DFT results

Crystal & Symmetry & lab value & Functional & Result \\
\hline
Mn1 O6 Ru2 & P-31m, trigonal & - & r²SCAN+U & density ρ 6.06 g/cm³; decomposition energy ΔEd (compound minus competing phases) 54 meV atom⁻¹; DOS at EF 0.05 per eV per atom \\
Co2Mn3S4Br2 & P-4m2 & - & r²SCAN+rVV10 & volume 22.0 Å^3/atom \\
Cu1 Se5 V3 & P1, triclinic & - & r²SCAN+rVV10 & density ρ 4.80 g/cm³; atomization energy per atom 4.23 eV atom⁻¹; DOS at EF 0.089 per eV per atom \\
F6 Fe1 Mn1 & P-3, trigonal & - & r²SCAN+U & volume 15.0 Å^3/atom \\
K2PdTe & P63/mmc & - & DFT (PBE) & net magnetization 0.00 Bohr magnetons per atom \\
Au1 In1 Li2 & F-43m, cubic & - & DFT (PBE) & net magnetization 0.00 Bohr magnetons per atom \\
MgFe3As2 & P4mm & - & DFT (r2SCAN) & density ρ 6.25 g/cm³; decomposition energy ΔEd (compound minus competing phases) 93 meV atom⁻¹; atomization energy per atom 3.75 eV atom⁻¹; DOS at EF 0.52 per eV per atom \\
Hf1 O6 Ti2 & P-31m, trigonal & - & DD-r²SCANH with spin-orbit coupling & computed energy band gap 4.68 eV \\
Al1 Au1 Ga1 & F-43m, cubic & - & DFT (r2SCAN) & volume 18.3 Å^3/atom \\
I2 Li6 S4 Si1 & P1, triclinic & - & DFT (r2SCAN) & decomposition energy ΔEd (compound minus competing phases) 29 meV atom⁻¹ \\
alpha-cobalt iodide & P-3m1, trigonal & formation enthalpy = -88.7 kJ/mol (298 K) & r²SCAN+U & formation enthalpy -0.30 eV atom⁻¹ \\
barium monoferrite & P6322, hexagonal & BaFe2O4 (Cmc21): ordered moment = 4.58 μB (for Fe) & hybrid DFT (HSE06) & largest atomic magnetic moment 3.67 Bohr magnetons; magnetisation μ0M 0.00 T; energy advantage of parallel spin alignment over the best alternative arrangement -344 meV per magnetic atom \\